First-principles data

SrMg(CO3)2 (R-3), (10-14)-oriented surface / r2SCAN meta-GGA / specific surface energy: 0.50 J/m2
Mn-Fe-Co compound MnFeCo2 (Fm-3m), (111)-oriented surface / r2SCAN meta-GGA / specific surface energy: 2.79 J/m2
cubic RuSe2, (201)-oriented surface / r²SCAN+rVV10 / specific surface energy: 1.64 J/m2
Ba2Mn2O5 (barium manganese oxide) (C2), (11-2)-oriented surface / r2SCAN meta-GGA (remark: may be polar) / specific surface energy: 0.99 J/m2
Ca10Cr6BO26 (P-1), (100)-oriented surface / r2SCAN meta-GGA (remark: perhaps lowered by a distortion) / specific surface energy: 0.75 J/m2
ReMn2GeC (P4/mmm), (110) surface / r2SCAN meta-GGA (remark: perhaps lowered by a distortion) / specific surface energy: 1.35 J/m2
La4SbO4I (P-1), (10-1)-oriented surface / r²SCAN+D4 / specific surface energy: 0.81 J/m2
BaCuScS3 (barium copper scandium sulfide) (Cmcm), (011)-oriented surface / r2SCAN meta-GGA / specific surface energy: 0.57 J/m2
ordered Mg0.5Zn0.5Se (I-42d), (100)-oriented surface / r2SCAN meta-GGA / specific surface energy: 0.67 J/m2
LaTh2Sb3Te (Cc), (021) surface / r²SCAN+rVV10 / specific surface energy: 1.00 J/m2
Ru2O5 (C2/c), (20-1) surface / r2SCAN meta-GGA / specific surface energy: 1.09 J/m2
ClF5 (Pnma), (010)-oriented surface / r2SCAN meta-GGA / specific surface energy: 0.01 J/m2
NiSO4 (Pnma), (111) surface / r²SCAN+U / specific surface energy: 0.73 J/m2
ZnWN2 (zinc tungsten nitride) (P6_3/mmc), (0001)-oriented surface / r2SCAN meta-GGA (remark: may be polar) / specific surface energy: 1.86 J/m2
Pb2Sb2Te3 (R-3m), (11-23)-oriented surface / r²SCAN+rVV10 (remark: perhaps lowered by a distortion) / specific surface energy: 0.28 J/m2
HfMn2B4 (hafnium manganese boride) (Immm), (015)-oriented surface / r2SCAN meta-GGA / specific surface energy: 2.72 J/m2
Mn2NbSn (Fm-3m), (210) surface / r2SCAN meta-GGA / specific surface energy: 1.50 J/m2
Fe2RhGe (iron rhodium germanide) (F-43m), (211)-oriented surface / r2SCAN meta-GGA / specific surface energy: 1.88 J/m2
AuRhO2 (gold rhodium oxide) (R-3m), (01-12)-oriented surface / r2SCAN meta-GGA / specific surface energy: 1.17 J/m2
In5SnBi3 (P-43m), (211) surface / r²SCAN+rVV10 / specific surface energy: 0.50 J/m2
ZnGeSb2 (Pmma), (103)-oriented surface / r²SCAN+rVV10 / specific surface energy: 0.67 J/m2
TeO3 (Fd-3m), (111) surface / r2SCAN meta-GGA (remark: may be polar) / specific surface energy: 0.96 J/m2
K5BaNb6O18 (potassium barium niobium oxide) (P-3m1), (01-12)-oriented surface / r2SCAN meta-GGA / specific surface energy: 1.00 J/m2
ZrTi3CrMn3Fe4 (Cm), (31-1)-oriented surface / r2SCAN meta-GGA / specific surface energy: 2.34 J/m2
L10 MnGa (P4/mmm), (100) surface / r2SCAN meta-GGA / specific surface energy: 1.51 J/m2
Pt-Hg compound PtHg (P6/mmm), (10-10)-oriented surface / r2SCAN meta-GGA / specific surface energy: 0.96 J/m2
LiBeGe14Bi (F-43m), (100) surface / r2SCAN meta-GGA / specific surface energy: 0.86 J/m2
La3Rh3Sb4 (I-43d), (111) surface / r2SCAN meta-GGA / specific surface energy: 0.92 J/m2
PaMn2GaGe (protactinium manganese gallium germanide) (I4mm), (103)-oriented surface / r2SCAN meta-GGA / specific surface energy: 1.39 J/m2
Ba6Bi2O11 (P1), (001) surface / r2SCAN meta-GGA / specific surface energy: 0.78 J/m2
Gd-Co-Ga compound GdCo2Ga2 (I4/mmm), (114)-oriented surface / r2SCAN meta-GGA / specific surface energy: 1.51 J/m2
BaCdPF (P6_3mc), (21-30)-oriented surface / r2SCAN meta-GGA / specific surface energy: 0.60 J/m2